Computed values

the gas-phase dissociative electron attachment e⁻ + GeHF3 → GeF3 + H⁻ by ωB97M-V//ωB97X-D3(BJ) (remark: not checked against measurements) → thermodynamic threshold (T = 0 K) 2.80 eV
reaction HfOF2(g) + e⁻ → HfOF⁻(g) + F(g) by r2SCAN-D4//ωB97X-D3(BJ) (remark: not checked against measurements) → thermodynamic threshold (T = 0 K) 4.72 eV
gas-phase ion-pair formation e⁻ + CuCl(NMe3) → CuCl⁻ + NMe3⁺ + e⁻ by ωB97M-V//ωB97X-D3(BJ) (remark: not checked against measurements) → thermodynamic threshold (T = 0 K) 8.27 eV
gas-phase electron-impact dissociative ionization FeH(CO) + e⁻ → CO⁺ + FeH + 2e⁻ by ωB97M-V//ωB97X-D3(BJ) (remark: not checked against measurements) → thermodynamic threshold (T = 0 K) 15.33 eV
gas-phase dissociative ionization e⁻ + Ti(SiH3)(OMe)3 → Ti(OMe)3 + SiH3⁺ + 2 e⁻ by r2SCAN-D4//ωB97X-D3(BJ) (remark: not checked against measurements) → thermodynamic threshold (T = 0 K) 10.44 eV
the gas-phase ion-pair formation e⁻ + Ru(CO)2(CNMe) → Ru(CO)(CNMe)⁻ + CO⁺ + e⁻, CNMe: methyl isocyanide by CCSD(T)//ωB97X-D3(BJ) (remark: not checked against measurements) → thermodynamic threshold (T = 0 K) 14.76 eV
the gas-phase dissociative ionization e⁻ + RuCl(NH2) → RuCl⁺ + NH2 + 2 e⁻ by ωB97M-V//ωB97X-D3(BJ) (remark: not checked against measurements) → thermodynamic threshold (T = 0 K) 11.21 eV
reaction SiF2(SH)(g) + e⁻ → SiF(SH)⁻(g) + F(g) by r2SCAN-D4//ωB97X-D3(BJ) (remark: not checked against measurements) → thermodynamic threshold (T = 0 K) 4.10 eV
gas-phase ion-pair formation e⁻ + Ti(MeCp)F3 → Ti(MeCp)F2⁺ + F⁻ + e⁻ by B2GP-PLYP-D3(BJ)//ωB97X-D3(BJ) (remark: not checked against measurements) → thermodynamic threshold (T = 0 K) 9.52 eV
gas-phase dissociative ionization e⁻ + AlMe2(vinyl) → AlMe2⁺ + C2H3 + 2 e⁻ by ωB97M-V//ωB97X-D3(BJ) (remark: not checked against measurements) → thermodynamic threshold (T = 0 K) 10.01 eV
the gas-phase dissociative ionization e⁻ + FeOCl2 → FeCl2⁺ + O + 2 e⁻ by ωB97M-V//ωB97X-D3(BJ) (remark: not checked against measurements; the double hybrid and the other functionals disagree) → thermodynamic threshold (T = 0 K) 12.18 eV
gas-phase dissociative electron attachment e⁻ + Rh(Me-amd)2 → Rh(Me-amd) + Me-amd⁻, Me-amd: N,N'-dimethylacetamidinato by ωB97M-V//ωB97X-D3(BJ) (remark: not checked against measurements; a ground state's spin is unsure) → thermodynamic threshold (T = 0 K) 2.18 eV